Calculated properties

[r²SCAN+rVV10] CaS(100) (Fm-3m) on TiCoSb(110) (F-43m): W_sep = 0.746 J/m2, shortest nearest-neighbor distance across the interface = 2.55 Å, interface dipole = -1.40 eV
[r²SCAN+rVV10] Pd(001) on PbWO4(101) (scheelite structure) (remark: this method failed a lab check: a work of adhesion's change between two substrates): W_sep = 0.940 J/m2, W_adh (upper limit 2 × metal surface energy) = 0.939 J/m2, Young–Dupré contact angle = 124 °
[r²SCAN+rVV10] BeTe(110) (F-43m) on SrTiO3(110) (Pm-3m): W_sep = 1.50 J/m2, shortest nearest-neighbor distance across the interface = 1.56 Å, interface dipole = 1.44 eV
[r²SCAN+rVV10] KLaO2(10-14) (R-3m) on MgF2(100) (P4_2/mnm): W_sep = 0.439 J/m2, shortest nearest-neighbor distance across the interface = 1.94 Å, interface dipole = -1.62 eV
[r²SCAN+rVV10] Pt3Ge2(001) (Pnma) on Li3P(10-10) (P6_3/mmc) (remark: this method failed a lab check: work of separation): W_sep = 1.28 J/m2
[r²SCAN+rVV10] Al(111) (Fm-3m) on TmTl(110) (Pm-3m): W_sep = 1.79 J/m2, shortest nearest-neighbor distance across the interface = 2.82 Å, Φ(Al) − Φ(TmTl) = 0.239 eV
[r²SCAN+rVV10] P(010) (Cmce) on CaO2(001) (I4/mmm): W_sep = 1.24 J/m2, shortest nearest-neighbor distance across the interface = 1.50 Å, interface dipole = -0.563 eV
[r²SCAN+rVV10] Cu3NbSe4(110) (P-43m) on GaAs(110) (F-43m): W_sep = 0.777 J/m2, shortest nearest-neighbor distance across the interface = 2.30 Å, interface dipole = -0.205 eV
[r²SCAN+rVV10] MgSiAs2(101) (I-42d) on GaAs(110) (F-43m): W_sep = 0.879 J/m2, shortest nearest-neighbor distance across the interface = 2.36 Å, interface dipole = -0.0716 eV
[r²SCAN+rVV10] Fm-3m Ag(111) on P-62m Pt2Ge(10-10), fit 2: W_sep = 2.49 J/m2, shortest nearest-neighbor distance across the interface = 2.63 Å, Φ(Ag) − Φ(Pt2Ge) = -0.586 eV
[r²SCAN+rVV10] R3m MoS2(0001) on F-43m InAs(111)A: W_sep = 0.361 J/m2, shortest nearest-neighbor distance across the interface = 3.20 Å, interface dipole = 0.511 eV
[r²SCAN+rVV10] TiCoSb(110) (F-43m) on GeTe(110) (Fm-3m): W_sep = 2.03 J/m2, shortest nearest-neighbor distance across the interface = 2.46 Å, interface dipole = -0.517 eV
[r²SCAN+rVV10] Si(110) (Fd-3m) on BaSnO3(100) (Pm-3m), lattice match 2: W_sep = 2.39 J/m2, shortest nearest-neighbor distance across the interface = 1.65 Å, interface dipole = 1.35 eV
[r²SCAN+rVV10] Im-3m Li(110) on Pm-3m LaPd3(100), fit 4: W_sep = 2.86 J/m2, shortest nearest-neighbor distance across the interface = 2.51 Å, Φ(Li) − Φ(LaPd3) = -1.61 eV
[r²SCAN+rVV10] BaNiO3(11-20) (P6_3/mmc) on SrTe(100) (Fm-3m): W_sep = 0.889 J/m2, shortest nearest-neighbor distance across the interface = 2.46 Å, interface dipole = -0.182 eV
[r²SCAN+rVV10] I4/mcm CuAl2(110) on R-3m Bi2Te2Se(0001) (remark: this method failed a lab check: work of separation): W_sep = 0.480 J/m2
[r²SCAN+rVV10] SrNb2O6(011) (P2_1/c) on Cu2CdSiS4(010) (Pmn2_1): W_sep = 0.545 J/m2, shortest nearest-neighbor distance across the interface = 1.99 Å, interface dipole = -1.17 eV
[r²SCAN+rVV10] Sn(110) (I4_1/amd) on Ta4AlC3(0001) (P6_3/mmc): W_sep = 3.01 J/m2, shortest nearest-neighbor distance across the interface = 2.87 Å, Φ(Sn) − Φ(Ta4AlC3) = -0.390 eV
[r²SCAN+rVV10] NiAs(10-11) (P6_3/mmc) on La2BiO2(103) (I4/mmm), lattice match 2: W_sep = 1.14 J/m2, shortest nearest-neighbor distance across the interface = 2.00 Å, Φ(NiAs) − Φ(La2BiO2) = 1.36 eV
[r²SCAN+rVV10] SiGe(110) (F-43m) on KZnF3(100) (Pm-3m), lattice match 2: W_sep = 0.962 J/m2, shortest nearest-neighbor distance across the interface = 1.64 Å, interface dipole = 0.199 eV
[r²SCAN+rVV10] P63/mmc Mg(0001) on P-6m2 WN(0001): W_sep = 4.01 J/m2, shortest nearest-neighbor distance across the interface = 2.07 Å, Φ(Mg) − Φ(WN) = -3.27 eV
[r²SCAN+rVV10] Ag(100) (Fm-3m) on KH(100) (Fm-3m) (remark: this method failed a lab check: work of separation): W_sep = 0.558 J/m2
[r²SCAN+rVV10] R-3m Ti8C5(01-12) on P-4m2 InGaAs2(100) [zincblende (110)] (remark: this method failed a lab check: work of separation): W_sep = 1.96 J/m2
[r²SCAN+rVV10] I41/a BaWO4(001) on Fm-3m CdF2(110): W_sep = 0.765 J/m2, shortest nearest-neighbor distance across the interface = 2.18 Å, interface dipole = 0.913 eV